{"compound": "tetragonal Y5NiSe4(1 0 0) surface", "space_group": "I4/m, no. 87", "system": "film 8.9 angstroms in thickness", "method": "HSE", "calculated band gap [eV]": 0.00}
{"compound": "Al5P2AsSb2", "space_group": "Imm2", "method": "optB86b-vdW", "CBM effective mass [mₑ]": 0.35}
{"compound": "NaPS3", "space_group": "P21/m", "system": "O substituting for S (site 3 of 5), 1 in 24", "method": "r2SCAN+D3(BJ)", "calculated maximum bandgap in the neighbourhood of the Fermi energy [eV]": 2.370, "calculated energy gap between occupied and unoccupied states [eV]": 2.370}
{"compound": "tetragonal lanthanum tantalate (LaTaO4)", "space_group": "I41/a, no. 88", "system": "(0 0 1) face, film 11.5 angstroms in thickness", "method": "HSE", "calculated band gap [eV]": 5.82}
{"compound": "tetragonal Sr2TeH2(1 0 0) surface", "space_group": "I4/mmm, no. 139", "system": "film 8.2 angstroms in thickness", "method": "r²SCAN", "ionization energy [eV]": 2.55}
{"compound": "Sc2H2ClBr3", "space_group": "P3m1", "system": "Te substituting for Br (site 3 of 3), 1 in 12", "method": "MACE-MPA-0+D3(BJ) (machine-learned potential)", "energy of substitution [eV]": 2.42}
{"compound": "monoclinic Y2Cu2Ga", "space_group": "C2/c, no. 15", "method": "rMS-RPBEl", "remark": "doubtful: it includes the strain energy of another functional's geometry", "heat of formation [eV atom⁻¹]": -0.43}
{"compound": "orthorhombic MoIr2Co", "space_group": "Amm2, no. 38", "method": "r2SCAN+rVV10", "average DOS within approximately ±0.4 eV of the Fermi level [states/eV per atom]": 0.583, "near-EF spin polarization [%]": 11.96, "largest atomic spin magnetic moment [μB]": 1.544}
{"compound": "monoclinic PdNiGe2", "space_group": "P21/m, no. 11", "system": "Ga_Ge center (8-fold site), doped with 25% gallium", "method": "HSE", "average DOS within approximately ±0.4 eV of the Fermi level [states/eV per atom]": 0.220}
{"compound": "wolframite-type gallium tantalate", "system": "Cr_Ta center, on 1 of 8 sublattice sites", "method": "r2SCAN-L", "calculated energy gap between occupied and unoccupied states [eV]": 0.550}
{"compound": "CuZn3Ga", "space_group": "Cmcm", "system": "(100) surface, 8.6 Å film", "method": "r2SCAN+D3(BJ)-ATM", "remark": "doubtful", "average DOS within approximately ±0.2 eV of the Fermi level [states/eV per atom]": 0.316}
{"compound": "orthorhombic In6NPSb4", "space_group": "Pmm2, no. 25", "system": "V_In^{0} center (next to 1 N), 24-site supercell, all Δμ = 0 relative to the elemental phases", "method": "HSE", "remark": "doubtful: it includes the strain energy of another functional's geometry", "formation enthalpy [eV]": 3.42}
{"compound": "triclinic C14N2H6SeS", "space_group": "P1, no. 1", "method": "r2SCAN+rVV10", "remark": "doubtful: it includes the strain energy of another functional's geometry", "mixing enthalpy with respect to P1 C7NH3S and P1 C7NH3Se [meV atom⁻¹]": 0.548}
{"compound": "GaAlAs2", "space_group": "Cm", "system": "neutral Al vacancy, 40-atom cell, from the pure elements", "method": "r²SCAN", "remark": "doubtful: it includes the strain energy of another functional's geometry", "formation enthalpy [eV]": 1.58}
{"compound": "triclinic Ca3MgNb2N6", "space_group": "P1, no. 1", "method": "GGA-PBEsol", "static k value": 21.6}
{"compound": "hexagonal Hf5Si3", "space_group": "P63/mcm, no. 193", "system": "Ge_Si center, on 1 of 18 sublattice sites", "method": "r²SCAN", "a-axis lattice constant [Å]": 7.867, "c lattice constant [Å]": 5.484, "mean distance between the dopant and its 11 nearest neighbours [Å]": 2.904, "volumetric strain based on volume per atom [%]": 0.194}
{"compound": "Mn4FeGe3", "space_group": "P-31m", "system": "neutral Ge vacancy, 32-atom cell, from the pure elements", "method": "r²SCAN", "formation enthalpy [eV]": 1.90}
{"compound": "EuRh2Ge2", "space_group": "I4/mmm", "system": "(100) surface, 8.2 Å film", "method": "HSE", "calculated band gap [eV]": 0.00}
{"compound": "LaSO", "space_group": "Cmce", "system": "(110) surface, 8.0 Å film", "method": "GGA-PBEsol", "electron affinity χ [eV]": 1.75}
{"compound": "tetragonal ScNbSi(1 0 0) surface", "space_group": "P4/nmm, no. 129", "system": "film 3.8 angstroms in thickness", "method": "r²SCAN", "electron work function [eV]": 3.33}
{"compound": "HfZrGa2", "space_group": "I41md", "system": "(110) surface, 5.4 Å film", "method": "LDA", "electron work function [eV]": 4.97}
{"compound": "orthorhombic VCrB2", "space_group": "Amm2, no. 38", "system": "Mo_V center, on 1 of 7 sublattice sites", "method": "r2SCAN+SOC", "energy of substitution [eV]": 1.08}
{"compound": "rhombohedral ordered Cd0.8Zn0.2Se", "space_group": "R3m, no. 160", "method": "GGA-PBEsol", "CBM effective mass [mₑ]": 0.05}
{"compound": "tetragonal Ni2CuSn", "space_group": "P4/mmm, no. 123", "system": "Cu_Sn^{0} center, 32-site supercell, all Δμ = 0 relative to the elemental phases", "method": "HSE", "remark": "doubtful: it includes the strain energy of another functional's geometry", "formation enthalpy [eV]": 0.86}
{"compound": "orthorhombic PdZn5", "space_group": "Amm2, no. 38", "method": "r²SCAN", "a-axis lattice constant [Å]": 4.272, "unit-cell edge length b [Å]": 2.785, "c lattice constant [Å]": 14.20, "density ρ [g/cc]": 8.520, "average distance from each atom to its closest neighbor [Å]": 2.651, "minimum nearest-neighbour distance [Å]": 2.642}
{"compound": "orthorhombic ZrPd2Cu(1 0 0) surface", "space_group": "Pmmn, no. 59", "system": "film 9.1 angstroms in thickness", "method": "GGA-PBEsol", "surface energy per unit area [J/m2]": 1.79}
{"compound": "monoclinic Rb2TeN2", "space_group": "C2/c, no. 15", "system": "V_Rb^{0} center, 30-site supercell, all Δμ = 0 relative to the elemental phases", "method": "HSE", "remark": "doubtful: it includes the strain energy of another functional's geometry", "formation enthalpy [eV]": 2.89}
{"compound": "tetragonal FeIr3", "space_group": "P4/mmm, no. 123", "system": "Pb_Ir center (site 2 of 2), on 1 of 24 sublattice sites", "method": "HSE", "average DOS within approximately ±0.4 eV of the Fermi level [states/eV per atom]": 0.638, "near-EF spin polarization [%]": -0.78, "largest atomic spin magnetic moment [μB]": 3.633}
{"compound": "orthorhombic La2GeS5", "space_group": "Pbam, no. 55", "measured": "La2GeS5 (monoclinic, P21/c): density 4.45 g/cm³", "method": "r²SCAN", "a-axis lattice constant [Å]": 8.014, "unit-cell edge length b [Å]": 11.08, "c lattice constant [Å]": 3.937, "density ρ [g/cc]": 4.851, "average distance from each atom to its closest neighbor [Å]": 2.596, "minimum nearest-neighbour distance [Å]": 2.401}
{"compound": "trigonal diniobium carbide (Nb2C)", "space_group": "P-3m1, no. 164", "system": "Ru_Nb center, on 1 of 18 sublattice sites", "method": "SCAN+rVV10", "average DOS within approximately ±0.4 eV of the Fermi level [states/eV per atom]": 0.445}
{"compound": "trigonal PdFeTe2", "space_group": "P-3m1, no. 164", "method": "r²SCAN", "heat of formation [eV atom⁻¹]": -0.13}
{"compound": "Pd8In", "system": "film with its surfaces parallel to the (110) planes, t_film ≈ 12 Å, surface ∥ parent {100}_cubic, outermost Pd → Ni", "method": "r²SCAN", "calculated band gap [eV]": 0.00}